A surface N atom (bonded to 5 Ti, and to Si of the adsorbate; level with the adsorbate-free surface's top heavy atom) beside intact adsorbed SiF4 on clean TiN(100) slab (adsorbed at an areal density of 0.86/nm²) was studied in r2SCAN+rVV10, where its shortest N-Ti bond distance equals 2.20 angstrom, its d_max(N–Ti) equals 2.25 angstrom and its bond length between surface N and adsorbate Si equals 1.71 angstrom.